Formula, Symmetry, Functional, Shortest bond length from Ru to its first coordination sphere [Å], Maximum first-shell Ru–neighbour separation r_max [Å]
Sr₂Ni₂Ru₂Si₃Ge, C2, DFT (r2SCAN), 2.326, 2.417